scandium osmium vanadium oxide Sc<sub>8</sub>OsV<sub>7</sub>O<sub>32</sub> (I-4, No. 82)
functional: r²SCAN
total magnetic moment per atom: 0.06 μ_B/atom

Mg<sub>2</sub>Cd<sub>2</sub>TeSe<sub>3</sub> (C2, No. 5)
functional: HSEsol
total magnetic moment per atom: 0.00 μ_B/atom

SrPbSiO<sub>4</sub> (P2<sub>1</sub>2<sub>1</sub>2<sub>1</sub>, No. 19)
functional: r²SCAN
total magnetic moment per atom: 0.00 μ_B/atom

barium copper vanadium oxide Ba<sub>15</sub>Cu<sub>8</sub>VO<sub>24</sub> (C2, No. 5)
functional: r2SCAN+U
total magnetic moment per atom: 0.02 μ_B/atom

strontium silicide SrSi<sub>2</sub> (Pnma, No. 62)
functional: r2SCAN+rVV10
total magnetic moment per atom: 0.00 μ_B/atom

copper zinc indium selenide CuZn<sub>2</sub>InSe<sub>4</sub> (I-42m, No. 121)
functional: HSE
total magnetic moment per atom: 0.00 μ_B/atom

tetragonal HgBeTe₂ (I4̄2d, No. 122)
functional: HSE06+D3
total magnetic moment per atom: 0.00 μ_B/atom

lithium technetium chloride Li<sub>2</sub>TcCl<sub>6</sub> (R-3, No. 148)
functional: r2SCAN+rVV10
total magnetic moment per atom: 0.00 μ_B/atom

Sr2YSbO6 (P21/c)
functional: r2SCAN+rVV10
total magnetic moment per atom: 0.00 μ_B/atom

barium neodymium oxide Ba<sub>3</sub>Nd<sub>4</sub>O<sub>9</sub> (Cc, No. 9)
functional: r²SCAN
remark: 4f moments left out
total magnetic moment per atom: 0.00 μ_B/atom

Sm3AlO6 (R-3)
functional: r²SCAN
remark: 4f moments left out
total magnetic moment per atom: 0.00 μ_B/atom

zirconium tin oxide ZrSnO<sub>4</sub> (I4<sub>1</sub>/a, No. 88)
functional: r2SCAN+rVV10
total magnetic moment per atom: 0.00 μ_B/atom

AgCu<sub>2</sub>AsTe<sub>4</sub> (I-42m, No. 121)
functional: HSE
total magnetic moment per atom: 0.00 μ_B/atom

chalcopyrite MgSnAs2 (I-42d)
functional: HSEsol
total magnetic moment per atom: 0.00 μ_B/atom

Sr15Cu8Ir8VO48 (P1)
functional: r2SCAN+U
remark: the magnetic order is undecided
total magnetic moment per atom: 0.04 μ_B/atom

Ca2CoTaO6 (P21/c)
functional: r2SCAN+U
total magnetic moment per atom: 0.00 μ_B/atom